DFT results

With ωB97M-V//ωB97X-D3(BJ), we obtain for gaseous Zr(OMe)4(OH2) (name: aquatetramethoxozirconium) (remark: not checked against measurements; the ion is at best metastable) an adiabatic EA (anion relaxes to weakly associated fragments) of -0.37 eV and a vertical detachment energy of the anion (weakly bound fragments) of 1.44 eV.